compound & space group & case & theory & remark & result \\
\hline
orthorhombic RhCo & #59 & (100) face, 9.1-Å-thick slab & r2SCAN & - & net magnetization 1.50 μ_B/atom \\
rhombohedral CdHgS$_2$ & #160 & (11$\bar{2}$0) face, 8.3-Å-thick slab & PBE & doubtful: it includes the strain energy of another functional's geometry & specific surface energy 0.25 J/m^2 \\
rhombohedral GeSiCSn & #160 & Bi incorporated on the Sn sublattice (BiSn), on 1 of 7 sublattice sites & r2SCAN & doubtful & N(E) within ~0.4 eV of E$_F$ 0.125 states/eV per atom \\
ScGaIn2O6 & R3 & - & r2SCAN & - & volume 11.7 A^3/atom \\
θ-tantalum nitride & - & (11$\bar{2}$0) face, 5.9-Å-thick slab & PBE & - & N(E) within ~0.2 eV of E$_F$ 0.565 states/eV per atom \\
trigonal Fe$_2$VN$_3$ & #156 & neutral interstitial C ($\mathrm{C_{i}}$), 24-atom host supercell & LDA & doubtful & N(E) within ~0.4 eV of E$_F$ 0.603 states/eV per atom \\
Ta2RuCo & P4/mmm & - & r2SCAN & not the ground state; doubtful: it includes the strain energy of another functional's geometry & formation energy per atom -0.27 eV atom⁻¹ \\
cubic molybdenum trioxide & - & neutral interstitial Cu ($\mathrm{Cu_{i}}$), 32-atom host supercell & r2SCAN & - & N(E) within ~0.4 eV of E$_F$ 0.240 states/eV per atom \\